Calculated properties

formula & case & theory & remark & result \\
\hline
(001)-oriented LaNiO3/P4mm-KNbO3/LaNiO3 heterostructure with LaO-terminated electrodes under short-circuit boundary conditions & 17 cation planes thick, ending in NbO2, cubic perovskite LaNiO3 strained to fit the film, started as one domain, polarity named as it started & HSE06 band edges on the r2SCAN+rVV10 line-up & this method missed its lab check; the film split into two opposed domains, so its polarization and field are only means; sensitive to the k-mesh; carriers spilled into the film in r2SCAN+rVV10, so barriers and fields reflect a pinned band edge, not the interface; rough, as the potential in the film isn't linear & n-type SBH (polarization away from the interface) -0.12 eV; EC − EF at the interface that the polarisation points towards -0.14 eV; p-type Schottky barrier with polarisation pointing away from the interface 3.01 eV; hole Schottky barrier height with polarization pointing toward the interface 3.03 eV \\
tetragonal P4mm KNbO3(001) slab between two Ru-terminated RuAl(001) contacts held at the same potential & 16 cation planes thick, ending in NbO2 below and KO above, CsCl-type RuAl strained to fit the film, abrupt single-domain model, polarized toward the top interface & LDA on r2SCAN+rVV10 geometries & the same calculation in HSE06 missed its lab check; the electrode is strained by up to 5.8%; sensitive to the k-mesh; carriers spilled into the film in r2SCAN+rVV10, so barriers and fields reflect a pinned band edge, not the interface & n-type SBH (polarization away from the interface) 0.30 eV; EC − EF at the interface that the polarisation points towards -0.31 eV; p-type Schottky barrier with polarisation pointing away from the interface 1.21 eV; hole Schottky barrier height with polarization pointing toward the interface 1.83 eV \\
a shorted capacitor of polar (Pca21) ZrO2 (001) between Mo(110) electrodes & 8 cation planes thick, bcc Mo strained to fit the film, abrupt single-domain model, polarization counted from cubic fluorite, with 1/2 N added for each outermost cation at its top interface, polarized away from the top interface & r2SCAN+rVV10 & the same calculation in HSE06 missed its lab check & n-type SBH (polarization away from the interface) 1.52 eV; EC − EF at the interface that the polarisation points towards 1.45 eV; p-type Schottky barrier with polarisation pointing away from the interface 2.90 eV; hole Schottky barrier height with polarization pointing toward the interface 2.97 eV \\
short-circuited metal-insulator-metal stack of Pt(110), monoclinic P21/c ZrO2(001) and Pt(110) & 8 cation planes, film clamped to the polar phase's lattice, twofold axis a along the polar phase's long axis, fcc Pt strained to the film, abrupt single-domain model & PBEsol on r2SCAN+rVV10 geometries & the same calculation in HSE06 missed its lab check; the electrode is strained by up to 5.3%; an electrode reconstructed & interfacial EC − EF (top and bottom average) 1.48 eV; EF − E_VBM (mean of both interfaces) 2.17 eV \\
wurtzite-phase Ga0.67Sc0.33N(0001) layer between two rhodium (111) contacts held at the same potential & 8-cation-layer monodomain film, zigzag-chain ordering of the minority cation, abrupt interfaces, face-centered cubic rhodium strained to match & HSE06 band edges on the r2SCAN+rVV10 line-up & this method missed its lab check & n-type SBH (polarization away from the interface) 2.22 eV; EC − EF at the interface that the polarisation points towards 2.51 eV; p-type Schottky barrier with polarisation pointing away from the interface 2.11 eV; hole Schottky barrier height with polarization pointing toward the interface 1.82 eV \\
MFM capacitor at V = 0 (film: Pca21 HfO2 (111), both electrodes: Ru (0001)) & 6 cation planes thick, hcp Ru strained to fit the film, abrupt single-domain model, polarization counted from cubic fluorite, with 1/2 O removed and 1/2 F added for each outermost cation at its top interface, polarized toward the top interface & TASK on r2SCAN+rVV10 geometries & the same calculation in HSE06 missed its lab check & n-type SBH (polarization away from the interface) 2.57 eV; EC − EF at the interface that the polarisation points towards 2.72 eV; p-type Schottky barrier with polarisation pointing away from the interface 3.22 eV; hole Schottky barrier height with polarization pointing toward the interface 3.07 eV \\
orthorhombic (Pca2_1) Hf0.5Zr0.5O2(001) ferroelectric capacitor with O-terminated IrO2(100) electrodes at zero bias & 8 cation planes thick, ordered alloy, rutile IrO2 strained to fit the film, abrupt single-domain model, polarization counted from cubic fluorite, with 1/2 O removed and 1/2 F added for each outermost cation at its top interface, polarized toward the top interface & LDA on r2SCAN+rVV10 geometries & the same calculation in HSE06 missed its lab check; an electrode reconstructed; the film became distorted at an interface & n-type SBH (polarization away from the interface) 3.11 eV; EC − EF at the interface that the polarisation points towards 1.50 eV; p-type Schottky barrier with polarisation pointing away from the interface 0.87 eV; hole Schottky barrier height with polarization pointing toward the interface 2.48 eV \\
shorted KNbO3-based FeCAP (P4mm phase, (001) orientation) with Au(001) electrodes & film 16 cation planes thick, bottom/top terminal layers NbO2/KO, fcc Au electrodes adopting the film's in-plane lattice parameter, abrupt, single-domain, polarization directed toward the upper interface & HSE06 band edges on the r2SCAN+rVV10 line-up & this method missed its lab check; sensitive to the k-mesh; a band edge is near the Fermi level in r2SCAN+rVV10, so carriers may spill into the film & n-type SBH (polarization away from the interface) 0.38 eV; EC − EF at the interface that the polarisation points towards 1.54 eV; p-type Schottky barrier with polarisation pointing away from the interface 2.54 eV; hole Schottky barrier height with polarization pointing toward the interface 1.38 eV \\
shorted BaTiO3-based FeCAP (P4mm phase, (001) orientation) with Pt(001) electrodes & film of 17 cation planes ending in BaO, fcc Pt taking the film's in-plane lattice, abrupt single-domain model, one complete Sr layer replacing the outermost cations at the top interface, top interface at the head of P & r2SCAN+rVV10 & the same calculation in HSE06 missed its lab check & n-type SBH (polarization away from the interface) 0.68 eV; EC − EF at the interface that the polarisation points towards 0.57 eV; p-type Schottky barrier with polarisation pointing away from the interface 1.55 eV; hole Schottky barrier height with polarization pointing toward the interface 1.66 eV \\
MFM capacitor at V = 0 (film: Pca21 Hf0.5Zr0.5O2 (001), both electrodes: W (110)) & 8-cation-layer ordered-alloy film, bcc-W electrodes strained to the film lattice, monodomain, sharp interfaces, P relative to cubic fluorite, topmost cation layer fully substituted with Sc, 1/2 O vacancies at the top interface per cation in that layer, P pointing toward the top electrode & r2SCAN+rVV10 & the same calculation in HSE06 missed its lab check; the film became distorted at an interface & n-type SBH (polarization away from the interface) 1.40 eV; EC − EF at the interface that the polarisation points towards 0.79 eV; p-type Schottky barrier with polarisation pointing away from the interface 3.20 eV; hole Schottky barrier height with polarization pointing toward the interface 3.81 eV \\
orthorhombic (Pca2_1) Hf0.5Zr0.5O2(001) ferroelectric capacitor with Ta-terminated TaN(111) electrodes at zero bias & 8 cation planes across the film, ordered alloy, misfit taken up by straining the rock-salt TaN, abrupt single-domain approximation, P measured from cubic fluorite, 1/2 O inserted per terminal cation at the top interface, downward polarization & PBEsol on r2SCAN+rVV10 geometries & the same calculation in HSE06 missed its lab check; an electrode reconstructed & n-type SBH (polarization away from the interface) 0.55 eV; EC − EF at the interface that the polarisation points towards 1.54 eV; p-type Schottky barrier with polarisation pointing away from the interface 3.51 eV; hole Schottky barrier height with polarization pointing toward the interface 2.53 eV \\
wurtzite Zn0.67Mg0.33O(0001) sandwiched between short-circuited N-terminated WN(0001) electrodes & 8-cation-layer monodomain film, minority cations ordered in zigzag chains, sharp interfaces, NiAs-structure WN electrodes strained to the film lattice & RPBE on r2SCAN+rVV10 geometries & the same calculation in HSE06 missed its lab check; an electrode reconstructed; carriers spilled into the film in r2SCAN+rVV10, so barriers and fields reflect a pinned band edge, not the interface & n-type SBH (polarization away from the interface) 1.93 eV; EC − EF at the interface that the polarisation points towards 1.44 eV; p-type Schottky barrier with polarisation pointing away from the interface -0.07 eV; hole Schottky barrier height with polarization pointing toward the interface 0.42 eV \\
a shorted capacitor of polar (Pca21) Hf0.5Zr0.5O2 (001) between Mo(110) electrodes & 8 cation planes thick, ordered alloy, bcc Mo strained to fit the film, abrupt single-domain model, polarization counted from cubic fluorite, with W in place of all the outermost cations and 1 O added for each outermost cation at its top interface, polarized toward the top interface & PBEsol with a finer k-mesh on r2SCAN+rVV10 geometries & the same calculation in HSE06 missed its lab check & EC − EF at the interface that the polarisation points towards 1.31 eV \\
shorted capacitor of polar (Pca21) ZrO2 (001) on Ti-ended TiN(111) and under Mo(110) & 8 cation planes thick, rock-salt TiN and bcc Mo strained to fit the film, abrupt single-domain model, polarization counted from cubic fluorite, polarized away from the top interface & RPBE on r2SCAN+rVV10 geometries & the same calculation in HSE06 missed its lab check; a band edge is near the Fermi level in r2SCAN+rVV10, so carriers may spill into the film; electrons in the film probably pin an interface's barrier & n-type SBH (polarization away from the interface) 1.17 eV; EC − EF at the interface that the polarisation points towards 0.20 eV; p-type Schottky barrier with polarisation pointing away from the interface 2.79 eV; hole Schottky barrier height with polarization pointing toward the interface 3.77 eV \\
wurtzite-phase AlN(0001) layer between two platinum (111) contacts held at the same potential & 8 cation planes thick, fcc Pt strained to fit the film, abrupt single-domain model, with 1/3 N removed and 1/3 O added for each outermost cation at its top interface, polarized away from the top interface & PBEsol on r2SCAN+rVV10 geometries & the same calculation in HSE06 missed its lab check; an electrode reconstructed & n-type SBH (polarization away from the interface) 2.88 eV; EC − EF at the interface that the polarisation points towards 2.99 eV; p-type Schottky barrier with polarisation pointing away from the interface 1.35 eV; hole Schottky barrier height with polarization pointing toward the interface 1.24 eV \\
RuAl/Hf0.5Zr0.5O2/RuAl capacitor (polar Pca2_1 (001) film, (110) electrodes, short-circuited) & 8 cation planes thick, ordered alloy, CsCl-type RuAl strained to fit the film, abrupt single-domain model, polarization counted from cubic fluorite, with 1 O removed for each outermost cation at its top interface, polarized toward the top interface & RPBE on r2SCAN+rVV10 geometries & the same calculation in HSE06 missed its lab check; a band edge may be pinned at the Fermi level & n-type SBH (polarization away from the interface) 1.25 eV; EC − EF at the interface that the polarisation points towards 0.29 eV; p-type Schottky barrier with polarisation pointing away from the interface 2.87 eV; hole Schottky barrier height with polarization pointing toward the interface 3.82 eV \\
wurtzite-phase Al0.67Sc0.33N(0001) layer between two platinum (111) contacts held at the same potential & film 8 cation layers thick, zigzag-chain ordering of the rarer cation, fcc Pt coherently strained to the film, abrupt monodomain model, full Hf substitution of the outermost cation plane at the top interface, P pointing toward the bottom interface & TASK on r2SCAN+rVV10 geometries & the same calculation in HSE06 missed its lab check & n-type SBH (polarization away from the interface) 3.11 eV; EC − EF at the interface that the polarisation points towards 2.44 eV; p-type Schottky barrier with polarisation pointing away from the interface 0.53 eV; hole Schottky barrier height with polarization pointing toward the interface 1.20 eV \\
FE Hf0.5Zr0.5O2(111) (Pca2_1) between (111)-oriented platinum plates with no voltage across them & 6 cation planes thick, ordered alloy, fcc Pt strained to fit the film, abrupt single-domain model, polarization counted from cubic fluorite, with Y in place of all the outermost cations and 1/2 O removed for each outermost cation at its top interface, polarized away from the top interface & LDA on r2SCAN+rVV10 geometries & the same calculation in HSE06 missed its lab check & n-type SBH (polarization away from the interface) 2.96 eV; EC − EF at the interface that the polarisation points towards 2.07 eV; p-type Schottky barrier with polarisation pointing away from the interface 0.99 eV; hole Schottky barrier height with polarization pointing toward the interface 1.88 eV \\
a shorted capacitor of wurtzite GaN (0001) between SrO-ended SrNbO3(001) electrodes & 8 cation planes thick, cubic perovskite SrNbO3 strained to fit the film, abrupt single-domain model & LDA on r2SCAN+rVV10 geometries & the same calculation in HSE06 missed its lab check; an electrode reconstructed; carriers spilled into the film in r2SCAN+rVV10, so barriers and fields reflect a pinned band edge, not the interface; in GaN, electron barriers came out too high and hole barriers too low & n-type SBH (polarization away from the interface) 1.96 eV; EC − EF at the interface that the polarisation points towards -0.56 eV; p-type Schottky barrier with polarisation pointing away from the interface 0.00 eV; hole Schottky barrier height with polarization pointing toward the interface 2.51 eV \\
shorted metal/Zn0.67Mg0.33O/metal structure ((0001)-oriented wurtzite film, Re(0001) electrodes) & single-domain film of 8 cation layers, zigzag-chain ordering of the minority cation, hcp Re coherently strained to the film & LDA on r2SCAN+rVV10 geometries & the same calculation in HSE06 missed its lab check; an interface reacted; a band edge is near the Fermi level in r2SCAN+rVV10, so carriers may spill into the film & n-type SBH (polarization away from the interface) -0.59 eV; EC − EF at the interface that the polarisation points towards 0.18 eV; p-type Schottky barrier with polarisation pointing away from the interface 2.24 eV; hole Schottky barrier height with polarization pointing toward the interface 1.47 eV \\
orthorhombic (Pca2_1) HfO2(001) ferroelectric capacitor with N-terminated WN(0001) electrodes at zero bias & 8 cation monolayers, single-domain state, abrupt contacts to NiAs-type WN strained onto the film, P defined relative to centrosymmetric cubic fluorite & PBEsol with a finer k-mesh on r2SCAN+rVV10 geometries & the same calculation in HSE06 missed its lab check; the electrode is strained by up to 6.7%; an electrode reconstructed & n-type SBH (polarization away from the interface) 1.49 eV; hole Schottky barrier height with polarization pointing toward the interface 0.06 eV \\
shorted PbTiO3-based FeCAP (P4mm phase, (001) orientation) with Ag(001) electrodes & film 16 cation planes thick, bottom/top terminal layers TiO2/PbO, fcc Ag electrodes adopting the film's in-plane lattice parameter, abrupt, single-domain, polarization directed toward the upper interface & PBEsol on r2SCAN+rVV10 geometries & the same calculation in HSE06 missed its lab check; the electrode is strained by up to 5.0%; sensitive to the k-mesh; a band edge is near the Fermi level in r2SCAN+rVV10, so carriers may spill into the film & n-type SBH (polarization away from the interface) 0.95 eV; EC − EF at the interface that the polarisation points towards 0.10 eV; p-type Schottky barrier with polarisation pointing away from the interface 0.71 eV; hole Schottky barrier height with polarization pointing toward the interface 1.55 eV \\
shorted metal/Ga0.67Sc0.33N/metal structure ((0001)-oriented wurtzite film, Re(0001) electrodes) & single-domain film of 8 cation layers, zigzag-chain ordering of the minority cation, hcp Re coherently strained to the film & HSE06 band edges on the r2SCAN+rVV10 line-up & this method missed its lab check; an interface reacted & n-type SBH (polarization away from the interface) 1.88 eV; EC − EF at the interface that the polarisation points towards 2.03 eV; p-type Schottky barrier with polarisation pointing away from the interface 2.39 eV; hole Schottky barrier height with polarization pointing toward the interface 2.25 eV \\
a shorted capacitor of polar (Pca21) Hf0.5Zr0.5O2 (111) between Ru(0001) electrodes & 6 cation planes thick, ordered alloy, hcp Ru strained to fit the film, abrupt single-domain model, polarization counted from cubic fluorite, with W in place of the metal of the electrode's first plane at its top interface, polarized away from the top interface & PBEsol with a finer k-mesh on r2SCAN+rVV10 geometries & the same calculation in HSE06 missed its lab check & n-type SBH (polarization away from the interface) 1.32 eV; EC − EF at the interface that the polarisation points towards 1.75 eV; p-type Schottky barrier with polarisation pointing away from the interface 2.68 eV; hole Schottky barrier height with polarization pointing toward the interface 2.25 eV \\